DFT results

Within r2SCAN+rVV10, the thallium gadolinium telluride Tl$_{9}$GdTe$_{6}$ in I4/m, No. 87 is found to have a μ$_{0M}$ of 0.16 T. Within DFT (r2SCAN), Y$_{6}$IrSn$_{2}$ intermetallic in P-62m, No. 189 is found to have a μ$_{0M}$ of 0.082 T and a DOS spin polarization at E$_{F}$ of 78 %. the cesium cobalt plutonium chloride CsCo$_{2}$PuCl$_{8}$ in R32, No. 155 was studied in r2SCAN+U+rVV10, where its μ$_{0M}$ equals 0.035 T. Ti$_{2}$TaCo$_{3}$ intermetallic in P4/mmm, No. 123 was studied in DFT (r2SCAN), where its μ$_{0M}$ equals 0.53 T and its DOS spin polarization at E$_{F}$ equals 70 %.